Simulation summary

crystal & symmetry & case & method & remark & result \\
\hline
SnTe$_2$ (tin ditelluride) & P6$_3$mc, hexagonal & - & rev-vdW-DF2 & doubtful & density of states within about 0.2 eV of the Fermi energy 0.586 states/eV per atom \\
Sr$_2$CdAg$_4$Ga$_3$ & P-4m2, tetragonal & - & r²SCAN & - & density of states within about 0.2 eV of the Fermi energy 0.492 states/eV per atom \\
MoNi7 & P-6m2 & +1% biaxial strain in the (0001) plane & GGA-PBEsol & - & density of states within about 0.2 eV of the Fermi energy 1.177 states/eV per atom; energy difference ΔE with respect to the unstrained lattice 2.865 meV per atom; mean in-plane normal stress in the tension-positive convention 4.293 GPa \\
NiAgAl2 & Fm-3m & - & r²SCAN & - & density of states within about 0.2 eV of the Fermi energy 0.220 states/eV per atom; average v$_F$ 11.26 10⁵ m/s \\
MgScIr$_4$ & F-43m, cubic & - & LDA & - & density of states within about 0.2 eV of the Fermi energy 0.896 states/eV per atom \\
Co$_2$NiGa$_3$ & P4/mmm, tetragonal & - & HSE06 & - & density of states within about 0.2 eV of the Fermi energy 0.166 states/eV per atom \\
Co$_2$ZrSi$_2$ & I4/mmm, tetragonal & uniaxial strain ε = -3% along [100] & r²SCAN & - & density of states within about 0.2 eV of the Fermi energy 0.419 states/eV per atom; energy difference ΔE with respect to the unstrained lattice 10.54 meV per atom; uniaxial stress (tension positive) -8.443 GPa \\
La$_3$SnC$_2$ & I4/mmm, tetragonal & - & r²SCAN & - & density of states within about 0.2 eV of the Fermi energy 0.311 states/eV per atom \\
ScRuZn$_5$ & P4/mmm, tetragonal & +2.4% biaxial strain in (001), no Poisson relaxation & r2SCAN+D3(BJ)-ATM & - & density of states within about 0.2 eV of the Fermi energy 0.577 states/eV per atom; energy difference ΔE with respect to the unstrained lattice 11.20 meV per atom; mean in-plane normal stress in the tension-positive convention 4.330 GPa \\
AuAg$_2$Sn$_4$ & C2/m, monoclinic & biaxially strained by +1.5% in the (001) plane & HSE12s & - & density of states within about 0.2 eV of the Fermi energy 0.338 states/eV per atom \\
Al$_5$N$_3$PAs & R3m, rhombohedral & - & GGA-PBEsol & - & density of states within about 0.2 eV of the Fermi energy 0.172 states/eV per atom \\
LaIn2 & P6/mmm & - & SCAN+rVV10 & - & density of states within about 0.2 eV of the Fermi energy 0.526 states/eV per atom; average v$_F$ 5.659 10⁵ m/s \\
Mo2Al3 & I4/mmm & at 6 GPa & LAK & - & density of states within about 0.2 eV of the Fermi energy 0.438 states/eV per atom \\
L10 TiRh & - & uniaxial strain ε = -3% along [001] & HSE06 & doubtful: the average over energy may be far from the value at the Fermi level itself, and can even change the other way & density of states within about 0.2 eV of the Fermi energy 0.766 states/eV per atom \\
Zr4Ir2Co & R-3m & at 8 GPa & r²SCAN & - & density of states within about 0.2 eV of the Fermi energy 0.518 states/eV per atom; spin polarization ratio near the Fermi energy 29.10 %; maximum local spin moment 1.490 μB \\
Co$_3$Si & Fm-3m, cubic & - & PBEsol+SOC & - & density of states within about 0.2 eV of the Fermi energy 1.409 states/eV per atom; maximum local spin moment 1.429 μB; highest atom-resolved orbital moment m$_L$ in absolute value 0.123 μB \\
HfSnS$_3$Te & P3m1, trigonal & - & r2SCAN+SOC & - & density of states within about 0.2 eV of the Fermi energy 0.216 states/eV per atom \\
HfH$_4$ & C2/c, monoclinic & at 2 gigapascals & LDA & - & density of states within about 0.2 eV of the Fermi energy 0.064 states/eV per atom \\
MoSe$_2$ (molybdenum diselenide) & P2$_1$/m, monoclinic & biaxially strained by -3.6% in the (001) plane & OFR2 & - & density of states within about 0.2 eV of the Fermi energy 0.262 states/eV per atom \\
tetragonal Mo2B & I4/mcm & - & r²SCAN & - & density of states within about 0.2 eV of the Fermi energy 0.644 states/eV per atom \\
La$_2$InO$_2$ & I4/mmm, tetragonal & biaxially strained by -1.6% in the (001) plane & HSE06 & - & density of states within about 0.2 eV of the Fermi energy 0.469 states/eV per atom; energy difference ΔE with respect to the unstrained lattice 4.391 meV per atom; mean in-plane normal stress in the tension-positive convention -1.920 GPa \\
L12 TiRh$_3$ & - & +3.6% biaxial strain in (110), no Poisson relaxation & MVS & doubtful: the k-mesh, or the interpolation on it, may be too coarse & density of states within about 0.2 eV of the Fermi energy 1.054 states/eV per atom \\
CaCoGe & P4/nmm & at 6 GPa & GGA-PBEsol & - & density of states within about 0.2 eV of the Fermi energy 0.657 states/eV per atom \\
MnFe$_2$Co$_2$ & Fmm2, orthorhombic & [010]–[001] shear strain: +1.12% & GGA-PBEsol & - & density of states within about 0.2 eV of the Fermi energy 1.252 states/eV per atom; spin polarization ratio near the Fermi energy -4.49 %; maximum local spin moment 2.574 μB; energy difference ΔE with respect to the unstrained lattice 0.222 meV per atom; stress in shear 0.573 GPa \\